Q: What does RPBE ΔSCF on r²SCAN+rVV10 geometries give for a surface Mo atom (bonded to O and 10 Mo, and to O of the adsorbate; 1.0 Å below the adsorbate-free surface's top heavy atom) beside intact adsorbed CO2 on Mo(110), with half a layer of O in threefold hollows (2×1) (coverage 0.89 per nm²)?
A: The binding energy E_b of the molybdenum 3d5/2 level with respect to the Fermi energy after calibration to one experimental line is 228.25 eV and the Mo 3d5/2 relative binding energy (substrate line set to zero) is 0.35 eV.